Computed values

AlSc6B8O3 (P-3m1, no. 164) was studied in DFT (r2SCAN), where its B0 equals 193 GPa.
HgCdZn (I4mm) was studied in r2SCAN+rVV10, where its B0 equals 62 GPa.
Within DFT (r2SCAN), ZnCoMn5N7 (Cm) is found to have a B0 of 234 GPa.
Within DFT (r2SCAN), ZnW2V2Ti2 (I4/mmm, no. 139) is found to have a B0 of 177 GPa.
Within DFT (r2SCAN), Ti4C3N (R-3m, no. 166) is found to have a B0 of 271 GPa.
Within DFT (r2SCAN), CuAc2SbTe2Se3 (Pnma, no. 62) is found to have a B0 of 47 GPa.
Within DFT (r2SCAN), AuSi (Pmma, no. 51) is found to have a B0 of 110 GPa.
Within DFT (r2SCAN), InMg2AgS4 (Cmmm, no. 65) is found to have a B0 of 80 GPa.
TiNbTe3 (Cm) was studied in r2SCAN+D4, where its B0 equals 37 GPa.
InHf3N (Cmcm, no. 63) was studied in DFT (r2SCAN), where its B0 equals 149 GPa.
ThLa3Si8 (P6/mmm, no. 191) was studied in DFT (r2SCAN), where its B0 equals 90 GPa.
Within r2SCAN+rVV10, Ba2SnSbO6 (P4/mmm) is found to have a B0 of 154 GPa.
Within r2SCAN+rVV10, Bi2O2ICl (P4/nmm, no. 129) is found to have a B0 of 46 GPa.
TbB3O6 (Pca21) was studied in DFT (r2SCAN), where its B0 equals 154 GPa.
Zr3HfMg2N6 (P-1, no. 2) was studied in DFT (r2SCAN), where its B0 equals 233 GPa.
Within r2SCAN+U, MoCuO2 (R-3m, no. 166) is found to have a B0 of 149 GPa.